Compound  System  Method  Remark  max. Br depth relative to the highest host atom (positive below, negative above) [Å]  Minimum projectile–Hf separation during the impact [Å]  Minimum projectile–O separation during the impact [Å]  Maximum O recoil energy in the slab [eV]  Maximum Hf recoil energy in the slab [eV]
pristine monoclinic HfO2(-111)  one impact of a neutral 25 eV Br atom, impacting along the normal, with in-plane distances of 0.80 Å from O (1.2 Å below the surface top) and 1.59 Å from Hf (1.2 Å below the surface top), at 0 K  r2SCAN molecular dynamics  one trajectory, not a mean  1.15  1.92  1.77  5.20  4.63